La3Mg2Au2Si4 (space group Immm, No. 71) | DFT-r2SCAN | Bader volume averaged over La sites 22.8 Å³ | Bader volume averaged over Mg sites 6.9 Å³ | Bader volume averaged over Au sites 27.1 Å³ | Bader volume averaged over Si sites 28.0 Å³
Cs2AgSbI6 double perovskite | r²SCAN+rVV10 | energy separation between the two highest valence bands 0.80 eV
Y2PdSn6 (space group Cmmm, No. 65) | DFT-r2SCAN | mean Bader effective charge QB of Y 1.56 e | mean Bader effective charge QB of Pd -0.85 e | mean Bader effective charge QB of Sn -0.38 e
Ti5Ni6Zn (space group Immm) | DFT-r2SCAN | Vzz at the Zn nucleus -1.70 ×10²¹ V/m² | ηQ(Zn) 0.58 | modulus of the zinc nuclear quadrupole coupling e²Qq/h 5.03 MHz | highest Zn NQR frequency 1.43 MHz
Cs2WO4 (space group C2/m, No. 12) | r²SCAN shifted to the HSE06 gap | refractive index at 589 nm at 41° to the c axis 1.73 | refractive index n at 15° from [100] (λ = 589 nm) 1.75 | index of refraction along b at a wavelength of 589 nm 1.75
LaAgPb (space group P63mc, No. 186) | DFT-r2SCAN | La 5d projected DOS at the Fermi level (states/eV per La atom) 0.15 | La 4f projected DOS at the Fermi level (states/eV per La atom) 0.011 | Ag 4d projected DOS at the Fermi level (states/eV per Ag atom) 0.010 | Pb 6s projected DOS at the Fermi level (states/eV per Pb atom) 0.001 | Pb 6p projected DOS at the Fermi level (states/eV per Pb atom) 0.038
Sc3CoGa5 (space group P-62m, No. 189) | DFT-r2SCAN | ε2^inter(3 eV) 19 | ε2^inter(5 eV) 11
Rb2CrF6 (space group Fm-3m, No. 225) | r²SCAN+U | Vzz at the Rb nucleus 0.49 ×10²¹ V/m² | ηQ(Rb) 0.00 | modulus of the rubidium nuclear quadrupole coupling e²Qq/h 1.58 MHz | highest Rb NQR frequency 0.791 MHz | Vzz at the Cr nucleus 11.0 ×10²¹ V/m² | ηQ(Cr) 0.00
Eu2Br5 (space group P21/m, No. 11) | DFT-HSE06 | calculated band-gap energy 0.00 eV
La4PtAsTe2 (space group P2/m, No. 10) | r²SCAN+rVV10 | Bader volume averaged over La sites 23.5 Å³ | Bader volume averaged over Pt sites 36.3 Å³ | Bader volume averaged over As sites 35.3 Å³ | Bader volume averaged over Te sites 42.3 Å³
MnIn2IO8 (space group Cmmm, No. 65) | DFT-r2SCAN | closest Mn–O contact distance 1.86 angstrom | closest I–O contact distance 1.88 angstrom | closest In–O contact distance 2.09 angstrom
Pt2CoAl (space group I4/mmm, No. 139) | DFT-r2SCAN | Drude plasma energy ħΩ_p 5.59 eV | rms Fermi velocity ⟨v_F²⟩^(1/2) 8.23 ×10⁵ m/s | resistivity–mean free path product (ρλ) 14.6 ×10⁻¹⁶ Ω m² | smallest intraband plasma frequency 4.81 eV | max. plasma freq. 6.88 eV | figure of merit ρλ along the optimal transport axis 9.43 ×10⁻¹⁶ Ω m²
SrSiF6 (space group R-3m, No. 166) | r²SCAN shifted to the HSE06 gap | refractive index n (λ → ∞) 1.44 | optical dielectric constant 2.08 | refractive index n (λ = 589 nm) 1.45 | optical anisotropy Δn in the long-wavelength limit 0.017 | birefringence at 589 nm 0.017 | Vd 140
InPuSn2Br8 (space group P2/m, No. 10) | r²SCAN+rVV10 | closest Pu–Br contact distance 2.87 angstrom | closest Sn–Br contact distance 2.88 angstrom | closest In–Br contact distance 3.17 angstrom
C13H10N2O2 (space group P-1) | DFT-HSE06 | calculated lowest direct bandgap 4.00 eV | calculated band gap in the presence of spin-orbit coupling 3.98 eV
CaMnGeO4 (space group Pnma) | r²SCAN+U shifted to the HSE06 gap | refractive index n (λ → ∞) 1.78 | optical dielectric constant 3.16 | refractive index n (λ = 589 nm) 1.80 | optical anisotropy Δn in the long-wavelength limit 0.058 | birefringence at 589 nm 0.063 | Vd 39
Mg2Pd2Pt3 (space group C2/m, No. 12) | DFT-r2SCAN | volume per atom 15.4 Å^3/atom
SrNi3Rh4O12 (space group Im-3, No. 204) | r²SCAN+U | CIELAB lightness L* 63 | CIE 1976 a* coordinate -2 | CIE b* 0.00 | CIE 1976 a,b chroma 2
Ge2OF2 (space group C2/m, No. 12) | DFT-HSE06 | calculated lowest direct bandgap 4.39 eV | calculated band gap in the presence of spin-orbit coupling 4.18 eV
beta-TaON (space group P21/c, No. 14) | DFT-r2SCAN | energy separation between the two highest valence bands 0.00 eV
Sr4Ca4Co7FeO24 (space group Cm, No. 8) | r²SCAN+U | closest Co–O contact distance 1.78 angstrom | closest Fe–O contact distance 1.85 angstrom | closest Ca–O contact distance 2.43 angstrom | closest Sr–O contact distance 2.44 angstrom
ordered Ta0.5Nb0.5Mo2 (space group Cmmm, No. 65) | DFT-r2SCAN | ε2^inter(0.5 eV) 44 | ε2^inter(0.75 eV) 43 | ε2^inter(1 eV) 44 | ε2^inter(1.25 eV) 37 | ε2^inter(1.5 eV) 31 | ε2^inter(2 eV) 25
SrThAs2 (space group R-3m, No. 166) | r²SCAN + SOC | spin splitting ΔEVB 0.00 meV | valence-band linear Rashba/Dresselhaus spin-splitting coefficient 0.00 eV Å | CB spin splitting 0.00 meV | coefficient α of the linear-in-k spin splitting in the conduction band 0.00 eV Å
Cs8CmO6 (space group P-1, No. 2) | r²SCAN+rVV10 | size of the spin moment μS per curium atom with spin-orbit interaction included 5.38 μB | net spin magnetic moment including spin–orbit interaction 5.84 μB per formula unit